With r2SCAN+rVV10, we obtain for CdSb2S4 (space group C2/m) an occupied S 3p band center relative to the valence band maximum of -2.59 eV.
Calculations on Ga₂SeS₂ (space group Imm2) with r2SCAN yield an occupied S 3p band center relative to the valence band maximum of -4.15 eV.